The 197Au Mössbauer spectrum of Ba-Pt-Au compound Ba$_{6}$Pt$_{3}$Au (P2$_{1}$/m) was studied in r2SCAN, where its gold quadrupole splitting Δ equals -0.63 mm/s, its electric field gradient (EFG) V$_{zz}$ at gold nuclei equals -5.92 ×10²¹ V/m² and its asymmetry parameter of the electric field gradient at Au equals 0.18.
Within r2SCAN, the 197Au Mössbauer spectrum of Au-Zn-Sn compound Au$_{2}$Zn$_{8}$Sn (C2/m) is found to have a gold quadrupole splitting Δ of -0.69 mm/s, an electric field gradient (EFG) V$_{zz}$ at gold nuclei of -6.39 ×10²¹ V/m² and an asymmetry parameter of the electric field gradient at Au of 0.36.
Within r2SCAN+rVV10, the 197Au Mössbauer spectrum of rubidium manganese gold sulfide RbMnAuS$_{2}$ (Cmme) is found to have a gold quadrupole splitting Δ of -5.25 mm/s, an electric field gradient (EFG) V$_{zz}$ at gold nuclei of -46.1 ×10²¹ V/m² and an asymmetry parameter of the electric field gradient at Au of 0.67.
The 197Au Mössbauer spectrum of BaCa4Au4 (P42/n) was studied in r2SCAN, where its gold quadrupole splitting Δ equals -2.08 mm/s, its electric field gradient (EFG) V$_{zz}$ at gold nuclei equals -19.2 ×10²¹ V/m² and its asymmetry parameter of the electric field gradient at Au equals 0.37.
The 197Au Mössbauer spectrum of Ca-Y-Au compound CaYAu$_{2}$ (P4/mmm) was studied in r2SCAN, where its gold quadrupole splitting Δ equals -0.22 mm/s, its electric field gradient (EFG) V$_{zz}$ at gold nuclei equals -2.04 ×10²¹ V/m² and its asymmetry parameter of the electric field gradient at Au equals 0.00.
Within r2SCAN, the 193Ir Mössbauer spectrum of Na2Hg2IrO6 (C2/m) is found to have an iridium quadrupole splitting Δ of -7.38 mm/s, an electric field gradient (EFG) V$_{zz}$ at iridium nuclei of -47.8 ×10²¹ V/m² and an asymmetry parameter of the electric field gradient at Ir of 0.10.
Within r2SCAN, the 197Au Mössbauer spectrum of Mg4AuSn (Pnma) is found to have a gold quadrupole splitting Δ of 2.11 mm/s, an electric field gradient (EFG) V$_{zz}$ at gold nuclei of 19.7 ×10²¹ V/m² and an asymmetry parameter of the electric field gradient at Au of 0.24.
The 197Au Mössbauer spectrum of Sr-Au-Al compound Sr$_{2}$Au$_{2}$Al (Fdd2) was studied in r2SCAN, where its gold quadrupole splitting Δ equals -2.78 mm/s, its electric field gradient (EFG) V$_{zz}$ at gold nuclei equals -25.7 ×10²¹ V/m² and its asymmetry parameter of the electric field gradient at Au equals 0.35.
The 193Ir Mössbauer spectrum of Co-Ni-Ir compound Co$_{3}$Ni$_{2}$Ir$_{2}$ (C2/m) was studied in r2SCAN, where its iridium quadrupole splitting Δ equals -0.67 mm/s, its electric field gradient (EFG) V$_{zz}$ at iridium nuclei equals -4.32 ×10²¹ V/m² and its asymmetry parameter of the electric field gradient at Ir equals 0.04.
The 197Au Mössbauer spectrum of Au2SrSiTe4 (I222) was studied in r2SCAN+rVV10, where its gold quadrupole splitting Δ equals -3.79 mm/s, its electric field gradient (EFG) V$_{zz}$ at gold nuclei equals -35.7 ×10²¹ V/m² and its asymmetry parameter of the electric field gradient at Au equals 0.08.
Within r2SCAN, the 197Au Mössbauer spectrum of Zr-Cu-Au compound Zr$_{2}$CuAu (P4mm) is found to have a gold quadrupole splitting Δ of -1.41 mm/s, an electric field gradient (EFG) V$_{zz}$ at gold nuclei of -13.3 ×10²¹ V/m² and an asymmetry parameter of the electric field gradient at Au of 0.00.
Within r2SCAN, the 197Au Mössbauer spectrum of gold zirconium nitride AuZr$_{6}$N$_{4}$ (Cmcm) is found to have a gold quadrupole splitting Δ of 2.77 mm/s, an electric field gradient (EFG) V$_{zz}$ at gold nuclei of 26.0 ×10²¹ V/m² and an asymmetry parameter of the electric field gradient at Au of 0.17.
Within r2SCAN, the 197Au Mössbauer spectrum of AuIrPtZn$_{3}$Zr$_{3}$ (P$\bar{6}$) is found to have a gold quadrupole splitting Δ of 2.22 mm/s, an electric field gradient (EFG) V$_{zz}$ at gold nuclei of 20.9 ×10²¹ V/m² and an asymmetry parameter of the electric field gradient at Au of 0.00.
Within r2SCAN, the 193Ir Mössbauer spectrum of Hf3Rh2Ir (P-3m1) is found to have an iridium quadrupole splitting Δ of 0.13 mm/s, an electric field gradient (EFG) V$_{zz}$ at iridium nuclei of 0.87 ×10²¹ V/m² and an asymmetry parameter of the electric field gradient at Ir of 0.00.
Within r2SCAN, the 197Au Mössbauer spectrum of Sc-Cu-Au-In compound Sc$_{3}$CuAu$_{2}$In$_{3}$ (P$\bar{6}$2m) is found to have a gold quadrupole splitting Δ of 1.64 mm/s, an electric field gradient (EFG) V$_{zz}$ at gold nuclei of 15.4 ×10²¹ V/m² and an asymmetry parameter of the electric field gradient at Au of 0.00.
Within r2SCAN, the 197Au Mössbauer spectrum of Y-Pt-Au-Al compound Y$_{2}$Pt$_{3}$AuAl$_{4}$ (P$\bar{4}$m2) is found to have a gold quadrupole splitting Δ of 0.30 mm/s, an electric field gradient (EFG) V$_{zz}$ at gold nuclei of 2.86 ×10²¹ V/m² and an asymmetry parameter of the electric field gradient at Au of 0.00.
Within r2SCAN, the 197Au Mössbauer spectrum of Sr-Au-In compound Sr$_{2}$Au$_{4}$In$_{5}$ (Immm) is found to have a gold quadrupole splitting Δ of -1.40 mm/s, an electric field gradient (EFG) V$_{zz}$ at gold nuclei of -13.1 ×10²¹ V/m² and an asymmetry parameter of the electric field gradient at Au of 0.15.
The 193Ir Mössbauer spectrum of Y-Ir-Ga compound Y$_{2}$IrGa$_{3}$ (P6$_{3}$/mmc) was studied in r2SCAN, where its iridium quadrupole splitting Δ equals 1.92 mm/s, its electric field gradient (EFG) V$_{zz}$ at iridium nuclei equals 12.4 ×10²¹ V/m² and its asymmetry parameter of the electric field gradient at Ir equals 0.00.
Within r2SCAN, the 193Ir Mössbauer spectrum of bismuth scandium iridium oxide Bi$_{2}$ScIrO$_{8}$ (Cmmm) is found to have an iridium quadrupole splitting Δ of 2.55 mm/s, an electric field gradient (EFG) V$_{zz}$ at iridium nuclei of 15.8 ×10²¹ V/m² and an asymmetry parameter of the electric field gradient at Ir of 0.54.
Within r2SCAN, the 193Ir Mössbauer spectrum of Mg6RhIr2 (P-3m1) is found to have an iridium quadrupole splitting Δ of -0.99 mm/s, an electric field gradient (EFG) V$_{zz}$ at iridium nuclei of -6.45 ×10²¹ V/m² and an asymmetry parameter of the electric field gradient at Ir of 0.00.
Within r2SCAN, the 193Ir Mössbauer spectrum of La-Ir-Al compound LaIrAl (Pnma) is found to have an iridium quadrupole splitting Δ of 3.06 mm/s, an electric field gradient (EFG) V$_{zz}$ at iridium nuclei of 19.8 ×10²¹ V/m² and an asymmetry parameter of the electric field gradient at Ir of 0.06.
Within r2SCAN, the 197Au Mössbauer spectrum of scandium gold silicide Sc$_{2}$AuSi (Amm2) is found to have a gold quadrupole splitting Δ of 1.66 mm/s, an electric field gradient (EFG) V$_{zz}$ at gold nuclei of 14.7 ×10²¹ V/m² and an asymmetry parameter of the electric field gradient at Au of 0.64.
The 197Au Mössbauer spectrum of Mg-Ag-Au compound MgAgAu$_{2}$ (Pmmn) was studied in r2SCAN, where its gold quadrupole splitting Δ equals -0.70 mm/s, its electric field gradient (EFG) V$_{zz}$ at gold nuclei equals -6.62 ×10²¹ V/m² and its asymmetry parameter of the electric field gradient at Au equals 0.13.
Within r2SCAN, the 197Au Mössbauer spectrum of nickel gold germanide NiAuGe$_{2}$ (P$\bar{3}$m1) is found to have a gold quadrupole splitting Δ of -2.63 mm/s, an electric field gradient (EFG) V$_{zz}$ at gold nuclei of -24.8 ×10²¹ V/m² and an asymmetry parameter of the electric field gradient at Au of 0.00.